HfNb2VC4 (#139); PBEsol; lowest q = 0 optical phonon frequency ν_opt (minus sign if imaginary): 158.6 1/cm
MgYSc (#129); PET-MAD-S 1.6 (machine-learned potential); lowest q = 0 optical phonon frequency ν_opt (minus sign if imaginary): 70.76 1/cm
ZnBi2O6 (P-31m); MACE-MPA-0 (machine-learned potential); lowest q = 0 optical phonon frequency ν_opt (minus sign if imaginary): 44.93 1/cm
CaMgLa2 (#99); MACE-MPA-0 (machine-learned potential); lowest q = 0 optical phonon frequency ν_opt (minus sign if imaginary): 64.51 1/cm
BaMgPdAl (R3m); PBEsol; lowest q = 0 optical phonon frequency ν_opt (minus sign if imaginary): 60.96 1/cm
Nb6Mn5Ru (#71); r2SCAN; lowest q = 0 optical phonon frequency ν_opt (minus sign if imaginary): 135.3 1/cm
HfZrCTe (#164); PBEsol; lowest q = 0 optical phonon frequency ν_opt (minus sign if imaginary): 80.27 1/cm
SrTiSn3 (P63/mmc); PBEsol; lowest q = 0 optical phonon frequency ν_opt (minus sign if imaginary): 56.24 1/cm
TiTa5W6 (#71); EAM (force field); lowest q = 0 optical phonon frequency ν_opt (minus sign if imaginary): 81.66 1/cm
NaAlPo2 (I4/mcm); PET-MAD-S 1.6+D3(BJ) (machine-learned potential); lowest q = 0 optical phonon frequency ν_opt (minus sign if imaginary): 53.75 1/cm
Ba3Sr2Pt (Immm); PBEsol; lowest q = 0 optical phonon frequency ν_opt (minus sign if imaginary): 25.51 1/cm
RhPtGe (#216); PET-OMat-S (machine-learned potential); lowest q = 0 optical phonon frequency ν_opt (minus sign if imaginary): 173.5 1/cm
CrFe3Ir4 (#139); PET-OMat-S (machine-learned potential); lowest q = 0 optical phonon frequency ν_opt (minus sign if imaginary): 103.8 1/cm
SrFeCoSi2 (#119); r2SCAN; lowest q = 0 optical phonon frequency ν_opt (minus sign if imaginary): 150.7 1/cm
ScGeTaO6 (#102); PBEsol; lowest q = 0 optical phonon frequency ν_opt (minus sign if imaginary): 75.68 1/cm
KNaHg2Br6 (R-3); PET-MAD-S 1.6 (machine-learned potential); lowest q = 0 optical phonon frequency ν_opt (minus sign if imaginary): 24.35 1/cm